First-principles data

Task: estimate the PBE result for the (11-20) surface of SnGe2SeTe2 in P3m1 (6.3 Å film) (remark: doubtful: it includes the strain energy of another functional's geometry).
Answer: surface energy 0.32 J/m2

Task: estimate the r2SCAN result for the (110) surface of ScAg2 in I4/mmm (10.1 Å film) (remark: doubtful: it includes the strain energy of another functional's geometry).
Answer: surface energy 1.22 J/m2

Q: What does SevenNet-l3i5 (machine-learned potential) give for the (110) surface of PbBi in P4/mmm (t_film = 12.2 Å)?
A: The surface energy is 0.22 J/m2.

Q: What does PBE give for the (100) surface of WGeSi in I4mm (t_film = 6.6 Å)?
A: The surface energy is 2.27 J/m2.

Q: What does PBE give for the (11-20) surface of InSc2N3 in P3m1 (6.9 Å film) (remark: doubtful: it includes the strain energy of another functional's geometry)?
A: The surface energy is 1.55 J/m2.

Task: estimate the PET-OMAD-S (machine-learned potential) result for the (110) surface of B1 MgO (t_film = 9.0 Å).
Answer: surface energy 2.32 J/m2
Experimentally, MgO (Fm-3m) has a surface energy of 1.2 J/m² (298 K).

Task: estimate the PET-OMat-S (machine-learned potential) result for the (001) surface of In in I-43d (t_film = 5.6 Å).
Answer: surface energy 0.36 J/m2
In experiments on In (I4/mmm), the mean surface energy is 0.63 J/m² (generally measured just below melting point).

Q: What does MACE-MPA-0 (machine-learned potential) give for the (11-20) surface of Ti2CN in R-3m (8.9 Å film)?
A: The surface energy is 3.14 J/m2.

Q: What does PBEsol give for the (010) surface of TiPtSi in Pnma (t_film = 7.6 Å)?
A: The surface energy is 2.54 J/m2.

Task: estimate the PET-MAD-S 1.6 (machine-learned potential) result for the (010) surface of PtNiGe2 in P21/m (t_film = 3.6 Å).
Answer: surface energy 1.03 J/m2

Task: estimate the PBE result for the (10-10) surface of PtZnSn2 in P-3m1 (t_film = 15.2 Å).
Answer: surface energy 0.63 J/m2

Q: What does r2SCAN give for the (010) surface of Na6ZnSn2 in C2/m (5.5 Å film)?
A: The surface energy is 0.33 J/m2.

Task: estimate the PET-MAD-S 1.6 (machine-learned potential) result for the (11-20) surface of HfNbAlC in P-3m1 (t_film = 8.0 Å).
Answer: surface energy 2.49 J/m2

Task: estimate the PET-OMAD-S+D3(BJ) (machine-learned potential) result for the (110) surface of SrCa in P4/mmm (t_film = 17.3 Å).
Answer: surface energy 0.51 J/m2

Task: estimate the PBE+D4 result for the (110) surface of zinc-blende CdSe in F-43m (6.5 Å film).
Answer: surface energy 0.47 J/m2

Q: What does PBE give for the (001) surface of β-RuP4 in P-1 (t_film = 4.7 Å)?
A: The surface energy is 1.34 J/m2.

Task: estimate the PBE result for the (110) surface of FeCoPd2 in Pmmm (6.6 Å film).
Answer: surface energy 1.58 J/m2

Task: estimate the PET-MAD-S 1.6 (machine-learned potential) result for the (0001) surface of Li3Bi in P63/mmc (t_film = 17.0 Å).
Answer: surface energy 0.39 J/m2

Q: What does PET-OMat-S (machine-learned potential) give for the (110) surface of NbNiSi in F-43m (t_film = 9.9 Å)?
A: The surface energy is 1.80 J/m2.

Q: What does r2SCAN give for the (001) surface of AlNO4 in P21 (t_film = 7.9 Å) (remark: doubtful: it includes the strain energy of another functional's geometry)?
A: The surface energy is -1.00 J/m2.

Q: What does PET-OMAD-S (machine-learned potential) give for the (100) surface of HfTiSi2 in Pmn21 (t_film = 3.7 Å)?
A: The surface energy is 2.12 J/m2.

Task: estimate the PBEsol+D3(BJ) result for the (101) surface of NaInTe2 in I4/mcm (t_film = 10.8 Å) (remark: doubtful: it includes the strain energy of another functional's geometry).
Answer: surface energy 0.72 J/m2

Task: estimate the PET-OMat-S (machine-learned potential) result for the (110) surface of cubic InN (t_film = 3.6 Å).
Answer: surface energy 1.07 J/m2

Task: estimate the PET-OMat-S (machine-learned potential) result for the (001) surface of RuCo6 in C2/m (t_film = 5.5 Å).
Answer: surface energy 2.72 J/m2

Q: What does PBE give for the (010) surface of HfZr2TiO8 in Cmmm (t_film = 6.8 Å)?
A: The surface energy is 0.53 J/m2.

Task: estimate the r²SCAN+rVV10 result for the (11-20) surface of Ca3S2Se in P-6m2 (10.0 Å film) (remark: doubtful: it includes the strain energy of another functional's geometry).
Answer: surface energy 0.99 J/m2

Q: What does PBE give for the (100) surface of TaPtSi2 in Pmn21 (5.2 Å film) (remark: doubtful: it includes the strain energy of another functional's geometry)?
A: The surface energy is 1.72 J/m2.

Task: estimate the PBEsol+D3(BJ) result for the (100) surface of θ-Al2O3 (t_film = 17.3 Å) (remark: doubtful: it includes the strain energy of another functional's geometry).
Answer: surface energy 1.36 J/m2
Experiment gives Al2O3 (phase not stated) a mean surface energy of 0.905 J/m² (polycrystal).

Q: What does PBE give for the (11-20) surface of MgZnO2 in P3m1 (t_film = 4.9 Å) (remark: doubtful: it includes the strain energy of another functional's geometry)?
A: The surface energy is 1.35 J/m2.

Q: What does PET-MAD-S 1.6 (machine-learned potential) give for the (10-10) surface of Al5InN6 in P31m (14.4 Å film)?
A: The surface energy is 2.34 J/m2.

Q: What does PBEsol give for the (100) surface of LuNi2B2C in I4/mmm (t_film = 3.5 Å) (remark: doubtful: it includes the strain energy of another functional's geometry)?
A: The surface energy is 2.61 J/m2.

Task: estimate the r2SCAN result for the (0001) surface of Ir3Pt in P63/mmc (t_film = 6.7 Å) (remark: doubtful: it includes the strain energy of another functional's geometry).
Answer: surface energy 1.96 J/m2